DFT results

[r2SCAN+rVV10] monoclinic O₅Ta₂ (C2/m): crystal density = 7.63 g/cm^3, crystal binding energy relative to isolated atoms = 7.52 eV atom⁻¹; vs observed: O5Ta2 (phase not stated): density = 8.02 g/cm³; O5Ta2 (rhombic): cohesive energy = 7.1745 eV per atom (0 K)
[DFT-r2SCAN] Li3TaO4 (I-43m): crystal density = 5.95 g/cm^3, energy relative to the most stable decomposition products = -25 meV per atom, crystal binding energy relative to isolated atoms = 5.72 eV atom⁻¹
[r2SCAN+rVV10] Sc4AsS4 (R-3m): crystal density = 3.47 g/cm^3, crystal binding energy relative to isolated atoms = 5.61 eV atom⁻¹, electronic density of states at the Fermi level N(E_F) = 0.171 per eV per atom
[DFT-r2SCAN] hexagonal Ni₃Sn: crystal density = 9.77 g/cm^3, crystal binding energy relative to isolated atoms = 4.43 eV atom⁻¹, electronic density of states at the Fermi level N(E_F) = 0.511 per eV per atom